scalar-relativistic CCSD(T) run on an isolated pair of neutral Mn and W atoms, lowest electronic state found, relative to the separate atoms (remark: not checked against measurements) finished: pair interaction energy at an interatomic distance of 0.9 Å = 210.9 eV
DFT-r2SCAN run on monoclinic ordered In0.125Al0.875N [Cm, monoclinic], Mo interstitial (Mo_i), an ordered alloy (remark: this charge state isn't settled) finished: minimum Mo–N interatomic distance in charge state +4 = 1.79 Å
r2SCAN-D4//PBE0-D3(BJ) run on gas-phase reaction B(NMe2)2(OiPr) → B(NMe2)2 + OiPr (remark: not checked against measurements) finished: bond dissociation enthalpy at 298 K = 499.5 kJ/mol
ωB97M-V//PBE0-D3(BJ) run on gas-phase reaction W(OMe)6 + NH3 → W(NH2)(OMe)5 + MeOH (remark: not checked against measurements) finished: enthalpy of reaction at 298 K = 49.4 kJ/mol, ΔG (298 K, 1 bar) = 45 kJ/mol, ΔG (500 K, 1 bar) = 40 kJ/mol, ΔG (700 K, 1 bar) = 34 kJ/mol
transition-state theory with Eckart tunneling on r2SCAN-D4//ωB97X-D3(BJ) run on gas-phase addition of H2 to WOCl4 to form WH(OH)Cl4 (remark: not checked against measurements; may be far slower at low pressure) finished: log10 k_HPL at 100 °C (k in cm³/molecule/s) = -36.8, log10 k_HPL at 200 °C (k in cm³/molecule/s) = -31.8, log10 k_HPL at 300 °C (k in cm³/molecule/s) = -28.3, log10 k_HPL at 400 °C (k in cm³/molecule/s) = -25.9
r2SCAN+rVV10 run on wurtzite GaN, (0001) film at -2% biaxial strain finished: effective coordination of Ga atoms = 4.0, mean bond distance of Ga to its bonded neighbours = 1.924 Å, effective coordination of N atoms = 4.0, mean bond distance of N to its bonded neighbours = 1.924 Å
transition-state theory on RPBE with rev-vdW-DF2's prefactor run on single Nb atom adsorbed on the bare Ta-terminated θ-TaN(0001) surface (remark: the same calculation in r2SCAN+rVV10 missed its lab check on barriers) finished: rate constant k_hop(25 °C) per path, easiest direction = 1.3e+10 s⁻¹, rate constant k_hop(100 °C) per path, easiest direction = 3.4e+10 s⁻¹
PW6B95-D3(BJ)//ωB97X-D3(BJ) run on gas-phase reaction Hf(MeCp)2(CH3)2 + cyclo[NHSiH2NHSiH2] → Hf(cyclo[NSiH2NHSiH2])(MeCp)(CH3)2 + MeCpH, second reactant: a molecular model of a silazane ring of two Si; surface modeled: silicon nitride; MeCpH: 1-methylcyclopentadiene (remark: not checked against measurements; a structure keeps a stray imaginary mode) finished: ΔH_rxn at 298 K = 66.2 kJ/mol